1. Ga4AlBSb6 (space group P3m1): r²SCAN average volume per atom 27 Å³/atom